Computed values

| Formula | Symmetry | Theory | Result |
|---|---|---|---|
| CaRhIn6 intermetallic | P4/mmm, No. 123 | DFT-r2SCAN | unscreened plasma energy of the conduction electrons 5.19 eV; minimum principal-axis bare plasma energy ħω_p,min 5.04 eV; position of the lowest plasmon resonance 11.86 eV; −ε′/ε″ (633 nm) 0.01; solar absorptance of an opaque sample 36 %; light transmittance τv of a 10 nm layer 17 % |
| Sm(HCO2)3 | R3m, No. 160 | DFT-r2SCAN | hole effective mass in the ab plane 48 m_e; c-axis hole mass mh,c 0.75 m_e |